{"compound": "MoCu2Zn6Sn7As16", "space_group": "P-4", "method": "r2SCAN+rVV10", "ρ [g/cm^3]": 5.64, "ΔE vs. competing phases [meV/atom]": 94, "atomization energy per atom [eV atom⁻¹]": 3.18, "density of states at the Fermi level [per eV per atom]": 0.32}
{"compound": "BaSr2Sc6Zr6Sb6S3", "space_group": "Immm", "method": "PBEsol", "ρ [g/cm^3]": 5.75, "ΔE vs. competing phases [meV/atom]": 40, "density of states at the Fermi level [per eV per atom]": 0.67}
{"compound": "Hf5AgSn3", "space_group": "P6_3/mcm", "method": "r2SCAN", "ρ [g/cm^3]": 11.91, "ΔE vs. competing phases [meV/atom]": 28, "atomization energy per atom [eV atom⁻¹]": 5.30, "density of states at the Fermi level [per eV per atom]": 0.62}
{"compound": "Cr3Si", "space_group": "Pm-3n", "experimental value": "density 6.52 g/cm³ (A15, pycnometric)", "method": "PBEsol", "ρ [g/cm^3]": 6.87, "ΔE vs. competing phases [meV/atom]": -155, "density of states at the Fermi level [per eV per atom]": 0.65}
{"compound": "BaZr27Bi18N18", "space_group": "P3m1", "method": "r2SCAN", "ρ [g/cm^3]": 8.00, "atomization energy per atom [eV atom⁻¹]": 5.61, "density of states at the Fermi level [per eV per atom]": 0.349}
{"compound": "orthorhombic zinc silicon nitride", "space_group": "Pna2_1", "method": "r2SCAN+rVV10", "ρ [g/cm^3]": 4.93, "ΔE vs. competing phases [meV/atom]": -213, "atomization energy per atom [eV atom⁻¹]": 5.04}
{"compound": "ZnInAsTe", "space_group": "Cc", "system": "spin polarization neglected", "method": "r2SCAN+rVV10", "ρ [g/cm^3]": 5.65, "atomization energy per atom [eV atom⁻¹]": 2.89}
{"compound": "Li6Ta7N14", "space_group": "R-3", "method": "r2SCAN", "ρ [g/cm^3]": 8.57, "ΔE vs. competing phases [meV/atom]": 125, "atomization energy per atom [eV atom⁻¹]": 6.03, "density of states at the Fermi level [per eV per atom]": 0.25}
{"compound": "LiSr2Mg2GaN4", "space_group": "C2/m", "method": "r2SCAN", "ρ [g/cm^3]": 4.34, "ΔE vs. competing phases [meV/atom]": 28, "atomization energy per atom [eV atom⁻¹]": 3.85}
{"compound": "β-TeO2", "space_group": "Pbca", "experimental value": "density 5.9 g/cm³ (orthorhombic, 298 K); TeO2 (P41212): cohesive energy 3.57 eV per atom (heats of formation)", "method": "r2SCAN+rVV10", "ρ [g/cm^3]": 5.80, "ΔE vs. competing phases [meV/atom]": 7, "atomization energy per atom [eV atom⁻¹]": 3.85}
{"compound": "LiCu5Pt6O12", "space_group": "P2/m", "method": "r2SCAN", "ρ [g/cm^3]": 9.93, "ΔE vs. competing phases [meV/atom]": 44, "atomization energy per atom [eV atom⁻¹]": 4.45, "density of states at the Fermi level [per eV per atom]": 0.12}
{"compound": "ScNiIn", "space_group": "Pmma", "method": "r2SCAN", "ρ [g/cm^3]": 6.81, "ΔE vs. competing phases [meV/atom]": 1, "atomization energy per atom [eV atom⁻¹]": 4.21, "density of states at the Fermi level [per eV per atom]": 0.72}
{"compound": "Ag7V8O24", "space_group": "C2", "method": "r2SCAN", "ρ [g/cm^3]": 4.50, "atomization energy per atom [eV atom⁻¹]": 5.08, "density of states at the Fermi level [per eV per atom]": 0.338}
{"compound": "W7Re2B4C7", "space_group": "P3m1", "method": "r2SCAN", "ρ [g/cm^3]": 14.80, "ΔE vs. competing phases [meV/atom]": 27, "atomization energy per atom [eV atom⁻¹]": 7.68, "density of states at the Fermi level [per eV per atom]": 0.20}
{"compound": "La3O4(NO3)", "space_group": "P-1", "method": "r2SCAN", "ρ [g/cm^3]": 4.95, "ΔE vs. competing phases [meV/atom]": 8, "atomization energy per atom [eV atom⁻¹]": 5.98}
{"compound": "YCuO3", "space_group": "P-4m2", "method": "r2SCAN+U", "ρ [g/cm^3]": 5.51}